Task: estimate the ωB97M-V/SMD//B3LYP-D4 result for the reaction in water in which HO2⁻ retains its O–O bond while cleaving the Si–O bond of a Si(OSiH3)3-OH cluster used to model SiO2 (3 further explicit waters, etchant at 1 mol/L, associative path) (remark: this method missed its lab check).
Answer: Gibbs energy of the reactant complex relative to the separated reactants (25 °C) -17.5 kJ/mol, Gibbs energy of the first transition state relative to the separated reactants (Si-O forms, 25 °C) 20.4 kJ/mol, Gibbs energy of the intermediate relative to the separated reactants (adduct, 25 °C) 1.4 kJ/mol, Gibbs energy of the second transition state relative to the separated reactants (Si-O breaks and H transfer, 25 °C) 57.1 kJ/mol and Gibbs energy of the product complex relative to the separated reactants (25 °C) 0.7 kJ/mol

Task: estimate the r²SCAN-D4/SMD//B3LYP-D4 result for hydrolytic cleavage of the silicon–oxygen bond of the SiO2 model compound Si(OH)3-OSi(OH)3 by H3O⁺ in aqueous acid (2 further explicit waters, etchant at 1 mol/L, associative path) (remark: this method missed its lab check; probably too high, as the hydronium must stay beside the bond).
Answer: Gibbs energy of the reactant complex relative to the separated reactants (25 °C) 12.8 kJ/mol, Gibbs energy of the intermediate relative to the separated reactants (adduct, 25 °C) 78.4 kJ/mol, Gibbs energy of the second transition state relative to the separated reactants (Si-O breaks and H transfer, 25 °C) 82.2 kJ/mol and Gibbs energy of the product complex relative to the separated reactants (25 °C) 34.9 kJ/mol

Task: estimate the ωB97M-V/SMD//B3LYP-D4 result for the aqueous SiF3-SnH3 + HF2⁻ reaction (Si–Sn cleavage, SiGeSn cluster model) (3 further explicit waters, etchant at 1 mol/L, associative path) (remark: this method missed its lab check).
Answer: Gibbs energy of the reactant complex relative to the separated reactants (25 °C) 17.3 kJ/mol, Gibbs energy of the first intermediate relative to the separated reactants (adduct, 25 °C) -11.2 kJ/mol, Gibbs energy of the second transition state relative to the separated reactants (Si-F forms and H transfer, 25 °C) 1.2 kJ/mol, Gibbs energy of the second intermediate relative to the separated reactants (adduct, 25 °C) -18.9 kJ/mol, Gibbs energy of the third transition state relative to the separated reactants (Si-Sn breaks, 25 °C) -9.7 kJ/mol and Gibbs energy of the third intermediate relative to the separated reactants (with the bond broken and a new group on the center, 25 °C) -24.2 kJ/mol

Q: What does ωB97M-V/C-PCM//B3LYP-D4 give for HCl attack on a Ga(OH)2(H2O)-AsH2 cluster representing GaAs with Ga–As bond rupture in aqueous medium (3 further explicit waters, etchant at 1 mol/L, its parts already together, direct path with no adduct) (remark: this method missed its lab check; includes the metal's uptake of water; the metal may hold too few waters)?
A: The Gibbs energy of the reactant complex relative to the separated reactants (25 °C) is -33.0 kJ/mol, the Gibbs energy of the first transition state relative to the separated reactants (H transfer, 25 °C) is 35.5 kJ/mol, the Gibbs energy of the intermediate relative to the separated reactants (with the bond whole and no new group other than water on the metal, 25 °C) is 20.5 kJ/mol, the Gibbs energy of the second transition state relative to the separated reactants (Ga-Cl forms and Ga-As breaks, 25 °C) is 14.3 kJ/mol and the Gibbs energy of the product complex relative to the separated reactants (25 °C) is -44.7 kJ/mol.

Task: estimate the PBE0-D3(BJ)/SMD//B3LYP-D4 result for the Si-N hydrolysis reaction, assisted by H2PO4⁻, in aqueous etching of silicon nitride (modeled as a Si(NH2)3-NHSiH3 cluster) (3 further explicit waters, etchant at 1 mol/L, associative path) (remark: this method missed its lab check).
Answer: Gibbs energy of the reactant complex relative to the separated reactants (25 °C) 2.5 kJ/mol, Gibbs energy of the first transition state relative to the separated reactants (Si-O forms, 25 °C) 29.9 kJ/mol, Gibbs energy of the first intermediate relative to the separated reactants (adduct, 25 °C) 5.5 kJ/mol, Gibbs energy of the second transition state relative to the separated reactants (H transfer, 25 °C) 3.3 kJ/mol, Gibbs energy of the second intermediate relative to the separated reactants (adduct, 25 °C) -19.8 kJ/mol and Gibbs energy of the third transition state relative to the separated reactants (H transfer, 25 °C) -9.0 kJ/mol

Q: What does LC-ωPBE-D3(BJ)/SMD//B3LYP-D4 give for Si-O bond breaking by H2O, with assistance from H2SO4, in the water-solvated Si(OSiH3)(OH)2-OSiH3 cluster model of SiO2 (3 further explicit waters, etchant at 1 mol/L, its parts already together, associative path) (remark: this method missed its lab check)?
A: The Gibbs energy of the reactant complex relative to the separated reactants (25 °C) is 20.1 kJ/mol, the Gibbs energy of the first transition state relative to the separated reactants (Si-O forms, 25 °C) is 70.6 kJ/mol, the Gibbs energy of the first intermediate relative to the separated reactants (adduct, 25 °C) is 63.7 kJ/mol, the Gibbs energy of the second transition state relative to the separated reactants (2 H transfers, 25 °C) is 69.0 kJ/mol, the Gibbs energy of the second intermediate relative to the separated reactants (adduct, 25 °C) is 69.0 kJ/mol and the Gibbs energy of the third transition state relative to the separated reactants (Si-O breaks and H transfer, 25 °C) is 72.4 kJ/mol.

Task: estimate the ωB97M-V/SMD//B3LYP-D4 result for H2PO4⁻-mediated hydrolysis of the Si–O linkage in the SiO2 model compound Si(OH)F2-OSiH3 under aqueous conditions (3 further explicit waters, etchant at 1 mol/L, associative path) (remark: this method missed its lab check).
Answer: Gibbs energy of the reactant complex relative to the separated reactants (25 °C) 5.8 kJ/mol, Gibbs energy of the first transition state relative to the separated reactants (Si-O forms, 25 °C) 24.8 kJ/mol, Gibbs energy of the first intermediate relative to the separated reactants (adduct, 25 °C) 14.9 kJ/mol, Gibbs energy of the second transition state relative to the separated reactants (H transfer, 25 °C) 15.3 kJ/mol, Gibbs energy of the second intermediate relative to the separated reactants (adduct, 25 °C) 7.6 kJ/mol and Gibbs energy of the third intermediate relative to the separated reactants (adduct, 25 °C) 31.8 kJ/mol

Q: What does ωB97M-V/SMD//B3LYP-D4 give for the aqueous cleavage of the Si-Si bond of Si(SiH3)(SnH3)(OH)-SiH3 (a cluster model of SiGeSn) by HF (3 further explicit waters, etchant at 1 mol/L, associative path) (remark: this method missed its lab check)?
A: The Gibbs energy of the reactant complex relative to the separated reactants (25 °C) is 24.0 kJ/mol, the Gibbs energy of the first transition state relative to the separated reactants (Si-F forms and 2 H transfers, 25 °C) is 59.0 kJ/mol, the Gibbs energy of the intermediate relative to the separated reactants (adduct, 25 °C) is 43.6 kJ/mol and the Gibbs energy of the product complex relative to the separated reactants (25 °C) is -83.2 kJ/mol.

Task: estimate the ωB97M-V/SMD//B3LYP-D4 result for the aqueous cleavage of the Ga-O bond of GaF2(H2O)-OGa(OH)2(H2O) (a cluster model of Ga2O3) by OH⁻ (3 further explicit waters, etchant at 1 mol/L, hydrolysis) (remark: this method missed its lab check; includes the metal's uptake of water; the metal may hold too few waters; forms with a further bridge, which can be much lower, were left out).
Answer: Gibbs energy of the reactant complex relative to the separated reactants (25 °C) -73.6 kJ/mol, Gibbs energy of the transition state relative to the separated reactants (Ga-O breaks, 25 °C) -43.0 kJ/mol and Gibbs energy of the product complex relative to the separated reactants (25 °C) -53.4 kJ/mol

Task: estimate the PBE0-D3(BJ)/SMD//B3LYP-D4 result for the aqueous Ti(OH)3-OTi(OH)3 + HF2⁻ reaction (Ti–O cleavage, TiO2 cluster model) (3 further explicit waters, etchant at 1 mol/L, a path on which the metal first binds the new group) (remark: this method missed its lab check; includes the metal's uptake of water; the metal may hold too few waters; forms with a further bridge, which can be much lower, were left out).
Answer: Gibbs energy of the reactant complex relative to the separated reactants (25 °C) -8.3 kJ/mol, Gibbs energy of the first transition state relative to the separated reactants (Ti-F forms and H transfer, 25 °C) 10.4 kJ/mol, Gibbs energy of the first intermediate relative to the separated reactants (with the bond whole and a new group other than water on the metal, 25 °C) -29.2 kJ/mol, Gibbs energy of the second transition state relative to the separated reactants (Ti-F forms, 25 °C) 0.6 kJ/mol, Gibbs energy of the second intermediate relative to the separated reactants (with the bond whole and a new group other than water on the metal, 25 °C) -45.0 kJ/mol and Gibbs energy of the third transition state relative to the separated reactants (H transfer, 25 °C) -4.0 kJ/mol

Task: estimate the LC-ωPBE-D3(BJ)/SMD//B3LYP-D4 result for the aqueous cleavage of the Si-N bond of SiH(OH)2-NHSiH3 (a cluster model of silicon nitride) by water (helped by H3PO4) (3 further explicit waters, etchant at 1 mol/L, associative path) (remark: this method missed its lab check).
Answer: Gibbs energy of the reactant complex relative to the separated reactants (25 °C) 13.9 kJ/mol, Gibbs energy of the first transition state relative to the separated reactants (Si-O forms, 25 °C) 45.2 kJ/mol, Gibbs energy of the first intermediate relative to the separated reactants (adduct, 25 °C) 22.8 kJ/mol, Gibbs energy of the second intermediate relative to the separated reactants (adduct, 25 °C) 11.6 kJ/mol, Gibbs energy of the third transition state relative to the separated reactants (Si-N breaks, 25 °C) 17.5 kJ/mol and Gibbs energy of the product complex relative to the separated reactants (25 °C) -33.9 kJ/mol

Task: estimate the PBE0-D3(BJ)/SMD//B3LYP-D4 result for the aqueous cleavage of the Si-O bond of Si(CH3)3-OSiH3 (a cluster model of a low-k organosilicate) by water (helped by F⁻) (3 further explicit waters, etchant at 1 mol/L, direct path with no adduct) (remark: this method missed its lab check).
Answer: Gibbs energy of the reactant complex relative to the separated reactants (25 °C) 32.9 kJ/mol, Gibbs energy of the transition state relative to the separated reactants (Si-O forms, Si-O breaks and H transfer, 25 °C) 117.0 kJ/mol and Gibbs energy of the product complex relative to the separated reactants (25 °C) 31.6 kJ/mol

Q: What does PBE0-D3(BJ)/SMD//B3LYP-D4 give for the aqueous cleavage of the Si-H bond of Si(SiH3)(NH2)(OH)-H (a cluster model of silicon with nitrogen) by HF2⁻ (3 further explicit waters, etchant at 1 mol/L, associative path) (remark: this method missed its lab check)?
A: The Gibbs energy of the reactant complex relative to the separated reactants (25 °C) is 22.0 kJ/mol, the Gibbs energy of the first transition state relative to the separated reactants (Si-F forms, 25 °C) is 39.9 kJ/mol, the Gibbs energy of the first intermediate relative to the separated reactants (adduct, 25 °C) is -20.3 kJ/mol, the Gibbs energy of the second transition state relative to the separated reactants (Si-O forms and H transfer, 25 °C) is 56.4 kJ/mol, the Gibbs energy of the second intermediate relative to the separated reactants (adduct, 25 °C) is 19.0 kJ/mol and the Gibbs energy of the third transition state relative to the separated reactants (Si-H breaks and H transfer, 25 °C) is 43.0 kJ/mol.

Task: estimate the ωB97M-V/C-PCM//B3LYP-D4 result for GeH(GeH3)2–SiH3 + H2O (aqueous Ge–Si cleavage, SiGe cluster model) (3 further explicit waters, in pure water, direct path with no adduct) (remark: this method missed its lab check).
Answer: Gibbs energy of the reactant complex relative to the separated reactants (25 °C) 34.1 kJ/mol, Gibbs energy of the first transition state relative to the separated reactants (Ge-O forms and Ge-Si breaks, 25 °C) 218.9 kJ/mol, Gibbs energy of the intermediate relative to the separated reactants (with the bond broken and a new group on the center, 25 °C) 210.8 kJ/mol and Gibbs energy of the product complex relative to the separated reactants (25 °C) 42.8 kJ/mol

Q: What does r²SCAN-D4/SMD//B3LYP-D4 give for the aqueous oxidation of the Ge-Si bond of GeH-Si at a corner of a ten-atom cage cut from silicon and capped with H, as on a (111) face, with Si elsewhere (a cluster model of SiGe) by H2O2 (3 further explicit waters, etchant at 1 mol/L, multistep oxidation) (remark: this method missed its lab check)?
A: The Gibbs energy of the reactant complex relative to the separated reactants (25 °C) is 27.2 kJ/mol, the Gibbs energy of the intermediate relative to the separated reactants (with the bond whole, 25 °C) is 79.9 kJ/mol, the Gibbs energy of the second transition state relative to the separated reactants (Ge-O forms, Ge-Si breaks, O-O breaks and 2 H transfers, 25 °C) is 80.6 kJ/mol and the Gibbs energy of the product complex relative to the separated reactants (25 °C) is -368.2 kJ/mol.

Task: estimate the ωB97M-V/SMD//B3LYP-D4 result for the aqueous cleavage of the Si-O bond of Si(OSiH3)2(CH3)-OSiH3 (a cluster model of a low-k organosilicate) by NH2OH (by its O) (3 further explicit waters, etchant at 1 mol/L, associative path) (remark: this method missed its lab check).
Answer: Gibbs energy of the reactant complex relative to the separated reactants (25 °C) 30.6 kJ/mol, Gibbs energy of the first transition state relative to the separated reactants (Si-O forms, 25 °C) 53.3 kJ/mol, Gibbs energy of the intermediate relative to the separated reactants (adduct, 25 °C) 51.1 kJ/mol, Gibbs energy of the second transition state relative to the separated reactants (Si-O breaks and H transfer, 25 °C) 97.9 kJ/mol and Gibbs energy of the product complex relative to the separated reactants (25 °C) 49.3 kJ/mol

Task: estimate the r²SCAN-D4/SMD//B3LYP-D4 result for the aqueous cleavage of the Si-O bond of SiF2-O in the ring SiF2O(SiH2O)3 (a cluster model of SiO2) by water (3 further explicit waters, in pure water, associative path) (remark: this method missed its lab check).
Answer: Gibbs energy of the reactant complex relative to the separated reactants (25 °C) 15.4 kJ/mol, Gibbs energy of the first transition state relative to the separated reactants (Si-O forms, 25 °C) 31.4 kJ/mol, Gibbs energy of the first intermediate relative to the separated reactants (adduct, 25 °C) 14.3 kJ/mol, Gibbs energy of the second transition state relative to the separated reactants (H transfer, 25 °C) 8.5 kJ/mol, Gibbs energy of the second intermediate relative to the separated reactants (adduct, 25 °C) 9.9 kJ/mol and Gibbs energy of the third transition state relative to the separated reactants (Si-O breaks and H transfer, 25 °C) 38.4 kJ/mol

Q: What does LC-ωPBE-D3(BJ)/SMD//B3LYP-D4 give for the aqueous oxidation of the Si-Si bond of Si(AsH2)(SiH3)(OH)-SiH3 (a cluster model of silicon with arsenic) by H2O2 (3 further explicit waters, etchant at 1 mol/L, multistep oxidation) (remark: this method missed its lab check)?
A: The Gibbs energy of the reactant complex relative to the separated reactants (25 °C) is 19.5 kJ/mol, the Gibbs energy of the intermediate relative to the separated reactants (adduct, 25 °C) is 90.2 kJ/mol, the Gibbs energy of the second transition state relative to the separated reactants (Si-O forms, Si-Si breaks, O-O breaks and H transfer, 25 °C) is 126.4 kJ/mol and the Gibbs energy of the product complex relative to the separated reactants (25 °C) is -493.3 kJ/mol.

Task: estimate the PBE0-D3(BJ)/SMD//B3LYP-D4 result for the cleavage of the Si–O bond in the borosilicate glass model cluster Si(OH)3-OB(OH)2 by aqueous H3PO4 (3 further explicit waters, etchant at 1 mol/L, associative path) (remark: this method missed its lab check).
Answer: Gibbs energy of the reactant complex relative to the separated reactants (25 °C) -1.3 kJ/mol, Gibbs energy of the first transition state relative to the separated reactants (Si-O forms, 25 °C) 42.1 kJ/mol, Gibbs energy of the intermediate relative to the separated reactants (adduct, 25 °C) 34.7 kJ/mol, Gibbs energy of the second transition state relative to the separated reactants (Si-O breaks and H transfer, 25 °C) 56.4 kJ/mol and Gibbs energy of the product complex relative to the separated reactants (25 °C) 10.1 kJ/mol

Task: estimate the ωB97M-V/C-PCM//B3LYP-D4 result for SiH(GeH3)(OH)–GeH3 + H2O (aqueous Si–Ge cleavage, SiGe cluster model) (3 further explicit waters, in pure water, direct path with no adduct) (remark: this method missed its lab check).
Answer: Gibbs energy of the reactant complex relative to the separated reactants (25 °C) 18.9 kJ/mol, Gibbs energy of the first transition state relative to the separated reactants (Si-O forms, Si-Ge breaks and H transfer, 25 °C) 91.6 kJ/mol, Gibbs energy of the intermediate relative to the separated reactants (with the bond broken and a new group on the center, 25 °C) 70.4 kJ/mol and Gibbs energy of the product complex relative to the separated reactants (25 °C) -66.1 kJ/mol

Task: estimate the PBE0-D3(BJ)/SMD//B3LYP-D4 result for Ti–N bond cleavage in Ti(OH)3-NH2 (a cluster model of the oxidized titanium nitride surface) by F⁻ in aqueous solution (3 further explicit waters, etchant at 1 mol/L, a path on which the metal first binds the new group) (remark: this method missed its lab check; includes the metal's uptake of water; the metal may hold too few waters).
Answer: Gibbs energy of the reactant complex relative to the separated reactants (25 °C) 6.0 kJ/mol, Gibbs energy of the first transition state relative to the separated reactants (Ti-F forms, 25 °C) 25.5 kJ/mol, Gibbs energy of the intermediate relative to the separated reactants (with the bond whole and a new group other than water on the metal, 25 °C) -20.2 kJ/mol, Gibbs energy of the second transition state relative to the separated reactants (Ti-N breaks, 25 °C) -0.5 kJ/mol and Gibbs energy of the product complex relative to the separated reactants (25 °C) -14.9 kJ/mol

Q: What does LC-ωPBE-D3(BJ)/SMD//B3LYP-D4 give for the aqueous cleavage of the Hf-O bond of Hf(OH)3-OHf(OH)3 (a cluster model of HfO2) by HF with H3O⁺ (3 further explicit waters, etchant at 1 mol/L, its parts already together, a path on which the metal first binds the new group) (remark: this method missed its lab check; includes the metal's uptake of water; the metal may hold too few waters; forms with a further bridge, which can be much lower, were left out)?
A: The Gibbs energy of the reactant complex relative to the separated reactants (25 °C) is -163.3 kJ/mol, the Gibbs energy of the first transition state relative to the separated reactants (Hf-F forms, 25 °C) is -114.9 kJ/mol, the Gibbs energy of the intermediate relative to the separated reactants (with the bond whole and a new group other than water on the metal, 25 °C) is -199.9 kJ/mol, the Gibbs energy of the second transition state relative to the separated reactants (Hf-O breaks, 25 °C) is -129.9 kJ/mol and the Gibbs energy of the product complex relative to the separated reactants (25 °C) is -181.1 kJ/mol.

Q: What does r²SCAN-D4/SMD//B3LYP-D4 give for the aqueous oxidation of the Si-H bond of Si(NH2)3-H (a cluster model of hydrogen-rich nitride or polysilazane) by H2O2 (3 further explicit waters, etchant at 1 mol/L, multistep oxidation) (remark: this method missed its lab check)?
A: The Gibbs energy of the reactant complex relative to the separated reactants (25 °C) is 4.1 kJ/mol, the Gibbs energy of the first intermediate relative to the separated reactants (adduct, 25 °C) is -25.9 kJ/mol, the Gibbs energy of the second transition state relative to the separated reactants (H transfer, 25 °C) is -17.0 kJ/mol, the Gibbs energy of the second intermediate relative to the separated reactants (adduct, 25 °C) is -17.1 kJ/mol, the Gibbs energy of the third transition state relative to the separated reactants (Si-O forms, 25 °C) is 33.0 kJ/mol and the Gibbs energy of the third intermediate relative to the separated reactants (adduct, 25 °C) is 27.0 kJ/mol.

Q: What does ωB97M-V/SMD//B3LYP-D4 give for the aqueous cleavage of the Si-H bond of Si(SiH3)(CH3)(OH)-H (a cluster model of silicon with carbon) by OH⁻ (3 further explicit waters, etchant at 1 mol/L, associative path) (remark: this method missed its lab check)?
A: The Gibbs energy of the reactant complex relative to the separated reactants (25 °C) is -6.7 kJ/mol, the Gibbs energy of the first transition state relative to the separated reactants (Si-O forms, 25 °C) is 44.3 kJ/mol, the Gibbs energy of the intermediate relative to the separated reactants (adduct, 25 °C) is 26.9 kJ/mol, the Gibbs energy of the second transition state relative to the separated reactants (Si-H breaks and 2 H transfers, 25 °C) is 46.9 kJ/mol and the Gibbs energy of the product complex relative to the separated reactants (25 °C) is -83.9 kJ/mol.

Task: estimate the LC-ωPBE-D3(BJ)/SMD//B3LYP-D4 result for the Si-N hydrolysis reaction, assisted by H2PO4⁻, in aqueous etching of silicon nitride (modeled as a Si(NH2)3-NH2 cluster) (3 further explicit waters, etchant at 1 mol/L, associative path) (remark: this method missed its lab check).
Answer: Gibbs energy of the reactant complex relative to the separated reactants (25 °C) 4.4 kJ/mol, Gibbs energy of the first transition state relative to the separated reactants (Si-O forms, 25 °C) 22.0 kJ/mol, Gibbs energy of the first intermediate relative to the separated reactants (adduct, 25 °C) -25.4 kJ/mol, Gibbs energy of the second transition state relative to the separated reactants (2 H transfers, 25 °C) -12.1 kJ/mol, Gibbs energy of the second intermediate relative to the separated reactants (adduct, 25 °C) -58.7 kJ/mol and Gibbs energy of the third transition state relative to the separated reactants (Si-O forms, 25 °C) 16.6 kJ/mol

Task: estimate the ωB97M-V/C-PCM//B3LYP-D4 result for peracetic acid (PAA) oxidation of the Si–Si bond of the Si model cluster SiH2(OH)–Si(SiH3)3 in aqueous solution (3 further explicit waters, etchant at 1 mol/L, multistep oxidation) (remark: this method missed its lab check).
Answer: Gibbs energy of the reactant complex relative to the separated reactants (25 °C) 31.8 kJ/mol, Gibbs energy of the intermediate relative to the separated reactants (adduct, 25 °C) 76.7 kJ/mol, Gibbs energy of the second transition state relative to the separated reactants (Si-O forms, Si-Si breaks and O-O breaks, 25 °C) 88.3 kJ/mol and Gibbs energy of the product complex relative to the separated reactants (25 °C) -482.6 kJ/mol

Task: estimate the LC-ωPBE-D3(BJ)/SMD//B3LYP-D4 result for the SiH2(OH)-Si(SiH3)(GeH3)2 + HF reaction in water (Si-Si cleavage, SiGe cluster model) (3 further explicit waters, etchant at 1 mol/L, associative path) (remark: this method missed its lab check).
Answer: Gibbs energy of the reactant complex relative to the separated reactants (25 °C) 20.6 kJ/mol, Gibbs energy of the first transition state relative to the separated reactants (Si-F forms and 2 H transfers, 25 °C) 54.5 kJ/mol, Gibbs energy of the first intermediate relative to the separated reactants (adduct, 25 °C) 51.2 kJ/mol, Gibbs energy of the second transition state relative to the separated reactants (Si-Si breaks, 25 °C) 85.8 kJ/mol, Gibbs energy of the second intermediate relative to the separated reactants (with the bond broken and a new group on the center, 25 °C) 68.4 kJ/mol and Gibbs energy of the product complex relative to the separated reactants (25 °C) -72.4 kJ/mol

Task: estimate the r²SCAN-D4/SMD//B3LYP-D4 result for the aqueous cleavage of the Si-O bond of SiF2-O in the ring SiF2O(SiH2O)3 (a cluster model of SiO2) by HF with H3O⁺ (3 further explicit waters, etchant at 1 mol/L, its parts already together, associative path) (remark: this method missed its lab check).
Answer: Gibbs energy of the reactant complex relative to the separated reactants (25 °C) 33.7 kJ/mol, Gibbs energy of the first transition state relative to the separated reactants (Si-F forms and H transfer, 25 °C) 52.3 kJ/mol, Gibbs energy of the first intermediate relative to the separated reactants (adduct, 25 °C) 39.1 kJ/mol, Gibbs energy of the second intermediate relative to the separated reactants (adduct, 25 °C) 47.0 kJ/mol, Gibbs energy of the third intermediate relative to the separated reactants (adduct, 25 °C) 52.0 kJ/mol and Gibbs energy of the product complex relative to the separated reactants (25 °C) 43.9 kJ/mol

Q: What does r²SCAN-D4/SMD//B3LYP-D4 give for the aqueous cleavage of the Si-N bond of Si(OH)3-NHSiF3 (a cluster model of silicon nitride) by HF (3 further explicit waters, etchant at 1 mol/L, associative path) (remark: this method missed its lab check)?
A: The Gibbs energy of the reactant complex relative to the separated reactants (25 °C) is 11.6 kJ/mol, the Gibbs energy of the first transition state relative to the separated reactants (Si-F forms and 2 H transfers, 25 °C) is 48.8 kJ/mol, the Gibbs energy of the first intermediate relative to the separated reactants (adduct, 25 °C) is 13.1 kJ/mol, the Gibbs energy of the second transition state relative to the separated reactants (H transfer, 25 °C) is 30.3 kJ/mol, the Gibbs energy of the second intermediate relative to the separated reactants (adduct, 25 °C) is 7.1 kJ/mol and the Gibbs energy of the product complex relative to the separated reactants (25 °C) is -34.0 kJ/mol.

Task: estimate the ωB97M-V/C-PCM//B3LYP-D4 result for the breaking of the W-O bond in a cluster model of WO3, WO2(OH)-OWO2OH, on reaction with Cl⁻ in the aqueous phase (3 further explicit waters, etchant at 1 mol/L, a path on which the metal first binds the new group) (remark: this method missed its lab check; includes the metal's uptake of water; the metal may hold too few waters; forms with a further bridge, which can be much lower, were left out).
Answer: Gibbs energy of the reactant complex relative to the separated reactants (25 °C) -19.2 kJ/mol, Gibbs energy of the first transition state relative to the separated reactants (W-Cl forms, 25 °C) -13.7 kJ/mol, Gibbs energy of the first intermediate relative to the separated reactants (with the bond whole and a new group other than water on the metal, 25 °C) -64.3 kJ/mol, Gibbs energy of the second transition state relative to the separated reactants (H transfer, 25 °C) -18.3 kJ/mol, Gibbs energy of the second intermediate relative to the separated reactants (with the bond whole and a new group other than water on the metal, 25 °C) -26.0 kJ/mol and Gibbs energy of the third transition state relative to the separated reactants (W-O breaks, 25 °C) -10.0 kJ/mol

Q: What does ωB97M-V/C-PCM//B3LYP-D4 give for the H3PO4-assisted reaction of H2O with Si(OSiH3)3-F (a fluorinated SiO2 model cluster) that breaks the Si-F bond in aqueous solution (3 further explicit waters, etchant at 1 mol/L, associative path) (remark: this method missed its lab check)?
A: The Gibbs energy of the reactant complex relative to the separated reactants (25 °C) is 38.6 kJ/mol, the Gibbs energy of the first transition state relative to the separated reactants (Si-O forms, 25 °C) is 59.9 kJ/mol, the Gibbs energy of the first intermediate relative to the separated reactants (adduct, 25 °C) is 56.4 kJ/mol, the Gibbs energy of the third transition state relative to the separated reactants (Si-F breaks and H transfer, 25 °C) is 81.8 kJ/mol and the Gibbs energy of the product complex relative to the separated reactants (25 °C) is 45.5 kJ/mol.

Q: What does ωB97M-V/SMD//B3LYP-D4 give for the wet-etch reaction in which aqueous F⁻ breaks the Si-Si bond of silicon modeled as a SiH2(OH)-SiH(SiH3)2 cluster (3 further explicit waters, etchant at 1 mol/L, associative path) (remark: this method missed its lab check)?
A: The Gibbs energy of the reactant complex relative to the separated reactants (25 °C) is 21.1 kJ/mol, the Gibbs energy of the first transition state relative to the separated reactants (Si-F forms, 25 °C) is 35.8 kJ/mol, the Gibbs energy of the first intermediate relative to the separated reactants (adduct, 25 °C) is 29.3 kJ/mol, the Gibbs energy of the second intermediate relative to the separated reactants (with the bond broken and a new group on the center, 25 °C) is 17.4 kJ/mol, the Gibbs energy of the third transition state relative to the separated reactants (H transfer, 25 °C) is 29.8 kJ/mol and the Gibbs energy of the product complex relative to the separated reactants (25 °C) is -59.0 kJ/mol.